Calculated properties

With PBEsol, we obtain for titanium niobium carbide (TiNbC) (No. 160) a volume of 13 Å³/atom.
Calculations on InGaSeTe (No. 69) with PET-MAD-S 1.6 (machine-learned potential) (remark: without LO-TO splitting) yield a highest zone-center phonon of 259 cm-1.
With PBEsol, we obtain for ordered Zr0.25Hf0.75O2 (No. 65) (in the ZrTi3O8 lattice) a mean distance to the nearest neighbour of 1.983 Å and a mean distance from the Hf site to its 6 nearest neighbours of 1.991 Å.
Calculations on Pt5Pd3Si8 (Pm) (+1% uniaxial strain along [001]) with PBEsol yield a lattice constant a of 5.546 Å, a lattice constant b of 3.546 Å, a lattice constant c of 12.05 Å, a density of 10.64 g/cm³, a mean distance to the nearest neighbour of 2.425 Å and a shortest distance from Pt to its first shell of neighbours of 2.417 Å.
With HSE06, we obtain for a two-dimensional (2D) nanosheet of SnCdSSe (-0.8% in-plane biaxial strain) a theoretical smallest direct gap of 1.007 eV.
Calculations on Sr2ZnTeO6 (No. 12) with SevenNet-0+D3(BJ) (machine-learned potential) yield a formation energy of -2.1 eV/atom.
Calculations on CdZnS2 (P-4m2) with HSE06@PBE yield a theoretical band gap of 2.4 eV.
With PBE, we obtain for a two-dimensional (2D) nanosheet of ordered GaTe0.5Se0.5 (+2% uniaxial strain along the shortest lattice vector) a theoretical band gap of 1.1 eV.